Calculated properties

Within HSE06 ΔSCF on r²SCAN+rVV10 geometries, a C atom (bonded to 2 C and N) of intact adsorbed aniline on dehydrated amorphous SiO2 with strained, exposed Si sites and 1.4 free OH/nm² (adsorbate coverage of 0.69 per nm²) (remark: its lab check passed, but had no case like this; one small patch, and a learned potential made the glass; the surface is metastable, as it has a lower form) is found to have an E_B(C 1s) (adsorbate-free surface E_vac = 0, calibrated to one experimental line) of 292.19 eV.